First-principles data

SevenNet-0+D3(BJ) (machine-learned potential) gives ordered GaSe$_{0.5}$S$_{0.5}$ [P3m1, #156] (+2% [1$\bar{1}$00] uniaxial strain) a cell volume per atom of 23.2 Å^3/atom. SCAN gives YScGa$_2$N$_4$ [I$\bar{4}$, #82] a cell volume per atom of 13.7 Å^3/atom. MACE-MPA-0 (machine-learned potential) gives GaAl$_2$P$_3$ [I$\bar{4}$m2, #119] ((100) plane strained biaxially by -1%) a cell volume per atom of 20.5 Å^3/atom. CHGNet 0.3.0 (machine-learned potential) gives Ta$_3$VO$_8$ [P2/m, #10] ((001) plane strained biaxially by +1%) a cell volume per atom of 12.2 Å^3/atom.